Computed values

Q: What does HLE17 give for a two-dimensional (2D) nanosheet of SbSeO (C2, #5) (1L)?
A: The valence band maximum below the vacuum level is 6.35 eV.

Task: estimate the PBEsol result for neutral Nb<sub>W</sub> (next to 4 Nb and 4 W) in W<sub>4</sub>Nb<sub>3</sub> (R-3m, #166) (28-atom cell, W-rich growth conditions).
Answer: formation enthalpy 0.31 eV

Q: What does HSE06 give for a neutral Pd-on-Ti antisite (site 2 of 3) in Ti5Pd3 (P4/mmm) (32-atom cell, Ti-rich) (remark: doubtful: it includes the strain energy of another functional's geometry)?
A: The formation enthalpy is 1.80 eV.

Q: What does HISS give for Sr substituting for Ba (site 2 of 2) in Ba3HfSn2O9 (P-3m1) (1 in 9)?
A: The calculated largest spacing between adjacent energy levels near the Fermi level is 5.757 eV and the calculated electronic gap between occupied and empty levels is 5.757 eV.

Task: estimate the PBEsol result for the (100) surface of CoPt2Ni (I4/mmm) (9.4 Å film).
Answer: net magnetization 0.85 μB/atom

Q: What does r2SCAN give for Pt<sub>3</sub>Ti<sub>3</sub>Ge<sub>2</sub>Si (P-62m, #189)?
A: The crystal density is 10.86 g cm⁻³, the average nearest-neighbor distance ⟨d<sub>NN</sub>⟩ is 2.545 Å, the lattice constant a is 6.519 Å, the unit-cell edge length c is 3.749 Å and the average distance between Pt and its 4 nearest neighbours is 2.487 Å.

Q: What does HSE06 give for a Sr<sub>6</sub>SeTe<sub>5</sub>(010) slab (C2/m, #12) (13.9 Å thick)?
A: The calculated E<sub>g</sub> (direct) is 2.385 eV.

Q: What does LDA give for K2SrCd2O4 (C2/m)?
A: The calculated band gap E<sub>g</sub> is 1.35 eV.

Task: estimate the r2SCAN result for neutral N<sub>i</sub> in Al<sub>6</sub>CoRu<sub>5</sub> (P4/mmm, #123) (supercell of 24 atoms).
Answer: average DOS within approximately ±0.4 eV of the Fermi level 0.549 states/eV per atom

Task: estimate the HSE06 result for P<sub>S</sub> in CoRb<sub>2</sub>S<sub>2</sub> (Ibam, #72) (12.5% P doping) (remark: not the ground state).
Answer: M<sub>tot</sub> per cell 11 μB and max. atomic spin moment m<sub>s</sub> 2.466 μB

Task: estimate the r2SCAN result for Al<sub>4</sub>YLaCa<sub>2</sub>Si<sub>4</sub> (C2/m, #12).
Answer: calculated band gap E<sub>g</sub> 0.00 eV

Task: estimate the SevenNet-0 (machine-learned potential) result for Mg<sub>2</sub>BaP<sub>2</sub>O<sub>8</sub> (P-3, #147).
Answer: heat of formation -2.77 eV per atom